Simulation summary

Task: estimate the SevenNet-l3i5 (machine-learned potential) result for rhombohedral Mg3AlGaO6 (magnesium aluminum gallium oxide) (R3m).
Answer: shear modulus (Hill average) 47.55 GPa, Young's modulus (Hill average) 129.0 GPa, elastic constant C11 217.1 GPa, elastic constant C12 151.2 GPa, elastic constant C13 89.09 GPa and elastic constant C33 255.0 GPa

Task: estimate the PBEsol result for B1 MgS.
Answer: shear modulus (Hill average) 54.91 GPa, Young's modulus (Hill average) 133.6 GPa, elastic constant C11 153.0 GPa, elastic constant C12 41.11 GPa and elastic constant C44 54.22 GPa

Q: What does SevenNet-0 (machine-learned potential) give for orthorhombic Rh2NiCu2 intermetallic (Immm)?
A: The shear modulus (Hill average) is 55.28 GPa, the Young's modulus (Hill average) is 151.8 GPa, the Poisson's ratio (Hill average) is 0.373, the longitudinal speed of sound in a polycrystal is 5.181 km/s, the transverse speed of sound in a polycrystal is 2.328 km/s and the elastic Debye temperature is 334.6 K.

Task: estimate the PET-OMat-S (machine-learned potential) result for monoclinic ordered W0.75Mo0.25Ge0.5Si1.5 (C2/m).
Answer: shear modulus (Hill average) 148.7 GPa, Young's modulus (Hill average) 357.6 GPa, Poisson's ratio (Hill average) 0.202, longitudinal speed of sound in a polycrystal 6.492 km/s, transverse speed of sound in a polycrystal 3.967 km/s and elastic Debye temperature 540.1 K